DFT results

splitting of Ir(CO)(PF3)⁺ in vacuum into neutral Ir(PF3) and the CO cation by ωB97M-V//ωB97X-D3(BJ) (remark: not checked against measurements; includes a large, rough spin-orbit shift) => D(0 K) 7.95 eV
bond cleavage in gaseous SiHBrI2⁻ yielding SiBrI2⁻ and a neutral H atom by ωB97M-V//ωB97X-D3(BJ) (remark: not checked against measurements) => D(0 K) 1.67 eV
formation of the CF3⁻ fragment ion from gas-phase PH2(CF3)⁻ by neutral loss of PH2 by ωB97M-V//ωB97X-D3(BJ) (remark: not checked against measurements; the ion is at best metastable) => D(0 K) 0.68 eV
the gas-phase dissociation AlH(OSiH3)⁺ → AlH⁺ + SiH3O by ωB97M-V//ωB97X-D3(BJ) (remark: not checked against measurements) => D(0 K) 5.46 eV